Q: What does ωB97X-D3(BJ) give for the gas-phase abstraction pathway from SiCl(CH3)3 + Cl to SiCl(CH2)(CH3)2 + HCl?
A: The newly formed Cl–H bond distance in product 2 is 1.28 angstrom, the Mayer bond order (MBO) of the newly formed Cl–H bond in the second product is 0.99 and the Hirshfeld (stockholder) charge on the second product's Cl atom is -0.13 e.

Task: estimate the ωB97X-D3(BJ) result for the gas-phase abstraction pathway from Nb(CH3)3Cl2 + Cl to Nb(CH2)(CH3)2Cl2 + HCl.
Answer: newly formed Cl–H bond distance in product 2 1.28 angstrom, Mayer bond order (MBO) of the newly formed Cl–H bond in the second product 0.99 and Hirshfeld (stockholder) charge on the second product's Cl atom -0.13 e